Simulation summary

Nb2SnC MAX phase
functional: r2SCAN meta-GGA
spin polarisation of the current, negative for the minority spin: 0.0 %
lowest plasma frequency of any direction: 3.82 eV
highest plasma frequency of any direction: 6.06 eV
resistivity times mean free path: 11.8 10⁻¹⁶ Ω m²
resistivity times mean free path, along the best axis: 9.7 10⁻¹⁶ Ω m²
resistivity times mean free path, along the worst axis: 20.8 10⁻¹⁶ Ω m²

MgHF (C2/m)
functional: HSE06 hybrid DFT
calculated least direct gap: 6.17 eV
density: 1.60 g/cm³
energy above competing phases: 52 meV/atom

S3Br (P-1)
functional: r²SCAN+rVV10
volume: 26.0 Å³/atom

Li2ZrTeO6 (R3)
functional: r2SCAN meta-GGA
density: 5.10 g/cm³
energy above competing phases: -2 meV/atom
cohesive energy: 5.12 eV/atom

Ca2HgN (R-3m)
functional: r²SCAN+rVV10
magnetic moment: 0.00 μB/atom

Zr2SnC MAX phase
functional: r2SCAN meta-GGA
resistivity at 300 K of a square wire 8 nm wide in r2SCAN: 25.7 μΩ cm

Na2AgBi2 (Amm2)
functional: r2SCAN meta-GGA
formation energy: -0.26 eV/atom

KCdP (P4/nmm)
functional: r²SCAN+rVV10 with independent particles and HSE06's gap, where absorption reaches 1 per μm
remark: by direct transitions alone, 0.07 eV above the indirect gap
photon energy at which absorption reaches 1 per μm: 1.40 eV

Mo2GaAlB2 (Amm2)
functional: r2SCAN meta-GGA
volume: 11.5 Å³/atom

WO3 (I4mm)
functional: r²SCAN+D4
calculated band gap: 1.06 eV
measured: WO3 (P21/c): band gap 2.75 eV (crystalline)

Pb2(CO3)F2 (C2), wavelength: 1064
functional: crystal optics for second-harmonic generation (r²SCAN+rVV10's bands, shifted to HSE06's gap)
walk-off of the best phase-matched direction at 1064 nm: 4.4 degrees
birefringence at 1064 nm: 0.143
shortest phase-matched harmonic: 303 nm

SrOsB4 (Cmmm)
functional: r2SCAN meta-GGA
remark: the magnetic order is undecided
magnetic moment: 0.00 μB/atom